Task: estimate the ωB97X-D3(BJ) result for the gas-phase ligand exchange TiCpCl3 + SiH3N(CH3)2 → Ti(N(CH3)2)CpCl2 + SiH3Cl.
Answer: S(products) − S(reactants) at 298 K and 1 bar -40.5 J/(mol K) and zero-point energy correction to the reaction enthalpy 0.9 kJ mol⁻¹

Q: What does ωB97X-D3(BJ) give for the gas-phase insertion RhCl3 + GeH2 → Rh(GeH2Cl)Cl2 (remark: a ground state's spin is unsure)?
A: The S(products) − S(reactants) at 298 K and 1 bar is -130.7 J/(mol K) and the zero-point energy correction to the reaction enthalpy is 15.0 kJ mol⁻¹.

Q: What does ωB97X-D3(BJ) give for the gas-phase oxidative addition NiCl2 + CH3CH2I → Ni(C2H5)Cl2I (remark: spin-contaminated; a ground state's spin is unsure; a species has a lower, rearranged form)?
A: The S(products) − S(reactants) at 298 K and 1 bar is -131.1 J/(mol K) and the zero-point energy correction to the reaction enthalpy is -2.2 kJ mol⁻¹.

Task: estimate the ωB97X-D3(BJ) result for the gas-phase addition WO2Cl2 + SiCl(CH3)3 → WO(Si(CH3)3(O))Cl3.
Answer: S(products) − S(reactants) at 298 K and 1 bar -172.3 J/(mol K) and zero-point energy correction to the reaction enthalpy 4.4 kJ mol⁻¹

Q: What does ωB97X-D3(BJ) give for TiH2Br2 + SiH4 → TiH3Br + SiH3Br (gas-phase ligand exchange)?
A: The S(products) − S(reactants) at 298 K and 1 bar is 10.7 J/(mol K) and the zero-point energy correction to the reaction enthalpy is -2.8 kJ mol⁻¹.

Q: What does ωB97X-D3(BJ) give for HfCl4 + GeH4 → HfHCl3 + GeH3Cl (gas-phase ligand exchange)?
A: The S(products) − S(reactants) at 298 K and 1 bar is 28.1 J/(mol K) and the zero-point energy correction to the reaction enthalpy is -0.1 kJ mol⁻¹.

Task: estimate the ωB97X-D3(BJ) result for the gas-phase proton-transfer reaction TiI4 + HBr → TiBrI3 + HI.
Answer: S(products) − S(reactants) at 298 K and 1 bar 13.9 J/(mol K) and zero-point energy correction to the reaction enthalpy -1.3 kJ mol⁻¹

Task: estimate the ωB97X-D3(BJ) result for the gas-phase ligand exchange Ir(hfac)(CO)2 + Zn(C2H5)2 → Ir(C2H5)(CO)2 + Zn(C2H5)(hfac) (hfac: hexafluoroacetylacetonate).
Answer: S(products) − S(reactants) at 298 K and 1 bar 5.1 J/(mol K) and zero-point energy correction to the reaction enthalpy -3.5 kJ mol⁻¹

Task: estimate the ωB97X-D3(BJ) result for the CrO2(N(CH3)2)Cl + SiH3Cl channel of the bimolecular gas-phase CrO2Cl2 + SiH3N(CH3)2 reaction.
Answer: S(products) − S(reactants) at 298 K and 1 bar -9.4 J/(mol K) and zero-point energy correction to the reaction enthalpy 0.0 kJ mol⁻¹

Task: estimate the ωB97X-D3(BJ) result for the gas-phase protolysis Hf(NH2)Cl3 + NH3 → Hf(NH2)2Cl2 + HCl.
Answer: S(products) − S(reactants) at 298 K and 1 bar -14.8 J/(mol K) and zero-point energy correction to the reaction enthalpy -10.1 kJ mol⁻¹

Q: What does ωB97X-D3(BJ) give for the bimolecular oxidative-addition reaction between RhCl(CO)2(g) and Cl2(g) producing RhCl3(CO)2(g)?
A: The S(products) − S(reactants) at 298 K and 1 bar is -151.6 J/(mol K) and the zero-point energy correction to the reaction enthalpy is 4.5 kJ mol⁻¹.

Q: What does ωB97X-D3(BJ) give for the gas-phase proton-transfer reaction Ta(CH3)3Cl2 + N2H4 → Ta(NH2NH)(CH3)2Cl2 + CH4?
A: The S(products) − S(reactants) at 298 K and 1 bar is -35.6 J/(mol K) and the zero-point energy correction to the reaction enthalpy is 3.5 kJ mol⁻¹.